DFT results

PBE+D3(BJ) run on niobium tin selenide (NbSn2Se6) (space group C2/m, monoclinic), lattice parameters set to NbPt2Se6 values finished: electronic DOS in a window of about ±0.2 eV centered on the Fermi energy = 0.290 states/eV per atom